First-principles data

polar o-ZrO2 with 6.25% of the cations replaced by Ga and 1.56% of the O sites left vacant as compensation, epitaxially strained to the (111) plane of the polar phase at +2% biaxial strain, in its own lowest-energy orientation, single Zr30Ga2O63 SQS | PBEsol (remark: not checked against measurements) | film energy relative to the polar orthorhombic phase (Pca2_1) film: 0.0 meV per formula unit
wurtzite AlN (space group P63mc), Be on Al's site next to Zr on Al's site, charge +1, spin 1/2, about C1 symmetry, nucleus: Al with 4 N at 1.87 to 1.90 Å, 1.89 Å from the atom with the most spin, the higher in isotropic coupling's size of 2 such | PBEsol on HSE06 geometries (remark: the isotropic part lacks core polarization) | isotropic hyperfine parameter a for ²⁷Al: -21.9 MHz | ²⁷Al anisotropic hyperfine constant b (A∥ = a + 2b): 0.76 MHz
tungsten adatom on molybdenum (211) | PBEsol (remark: the same calculation in r2SCAN+rVV10 missed its lab check on barriers; the adatom is metastable, as it's lower once it enters or rearranges the surface) | lowest-barrier direction's hop activation energy: 0.664 eV | Ea for hopping along the second-fastest diffusion direction: 2.745 eV | surface exchange barrier: 1.215 eV
hydroxylated monoclinic ZrO2(-111) surface (4.5 bridging OH/nm²), surface O atom (bonded to H and Zr, and to Ti of the adsorbate; 0.9 Å above the adsorbate-free surface's top heavy atom) beside intact adsorbed TiCl4, surface coverage 0.75 nm⁻² | r2SCAN+rVV10 (remark: a bond of the surface opens) | r(O-H): 0.96 angstrom | r(O-Zr): 2.17 angstrom | substrate–adsorbate bond distance d(O–Ti): 1.98 angstrom
Nb (space group Im-3m), H-O pair (interstitial H and interstitial O), 108-site supercell | r2SCAN (remark: not checked against measurements; only an order of magnitude, with no vibrational entropy) | base-10 logarithm of the mass-action constant for pair formation at 100 °C (dilute solution, concentrations per host atom): 1.1 | base-10 logarithm of the mass-action constant for pair formation at 400 °C (dilute solution, concentrations per host atom): 0.8
conversion of HCl and AlCl2(SbH2)(H2O) to AlCl3(H2O) and SbH3 in an aqueous medium, 1 mol dm⁻³ in pure water, undissociated forms, no explicit solvent | PBE0-D3(BJ)/SMD//B3LYP-D4 (remark: checked against only a few measurements) | ΔG_rxn at 25 °C: -98.9 kJ mol⁻¹
bare m-HfO2(001) surface, surface Hf atom (bonded to H and 6 O; 1.1 Å below the adsorbate-free surface's top heavy atom) beside reacted trisilylamine (split into H8NSi3 (on Hf and O) and H (on Hf)), surface coverage 0.95 nm⁻² | r2SCAN ΔSCF on r2SCAN+rVV10 geometries (remark: its lab check passed, but had no case like this; the surface is metastable, as it has a lower form; other products may be lower; less sure for a transition metal in a compound) | Hf 4f7/2 relative binding energy (substrate line set to zero): 0.00 eV | Hf 4f7/2 BE shift from the substrate line (initial-state part only): -0.04 eV | ΔBE_final(Hf 4f7/2) vs. substrate peak: 0.04 eV
monoclinic Al1 Cu1 (space group C2/m), V_{Cu}–H_{i}, Cu vacancy at the 4i site, nearest neighbor Al at 2.49 Å, β = 125° | PBEsol (remark: not checked against measurements) | formation energy relative to the most stable H site in the extreme Cu-rich limit, where a native defect has zero formation energy: 0.31 eV | formation energy relative to the most stable H site in the extreme Al-rich limit, where a native defect has zero formation energy: 0.00 eV | ΔEf relative to the most stable H site (midpoint chemical potentials): 0.07 eV